rock salt Al0.67Sc0.33N with Ca on 8.33% of the cation sites and Ti on 8.33% of the cation sites, stress-free, one quasi-random Al24Sc16Ti4Ca4N48 cell by r2SCAN+rVV10 -> effective coordination number of Ti 5.7, mean bond length of Ti 2.080 Å, effective coordination number of N 5.4, mean bond length of N 2.115 Å
antipolar orthorhombic (Pbca) HfO2 doped with 6.25 cat.% Ti, coherent with the (001) plane of the polar phase at 0% biaxial strain, in its own most stable orientation, one SQS supercell (Hf30Ti2O64) by r2SCAN+rVV10 -> effective coordination number of Ti 6.5, mean bond length of Ti 2.044 Å, effective coordination number of Hf 6.9, mean bond length of Hf 2.131 Å, effective coordination number of O 3.4, mean bond length of O 2.122 Å